HSE06 gives AgCu2Al in P4/mmm, No. 123 a density of states N(E) averaged over approximately E_F ± 0.2 eV of 0.225 states/eV per atom and a Fermi-surface average of v_F of 13.65 10⁵ m/s. PBEsol gives NaCsTa2S4 in P-3m1, No. 164 a B_0 of 82 GPa. LDA predicts that CdI2-type vanadium diiodide in P-3m1, No. 164 (uniaxially strained by +1.5% along [1-100]) has a magnetic moment per atom of 1.00 μB/atom. PET-MAD-S 1.6 (machine-learned potential) predicts that ordered Hf0.25Zr0.75N in Pmmm, No. 47 has a volume per atom of 12.0 Å3/atom.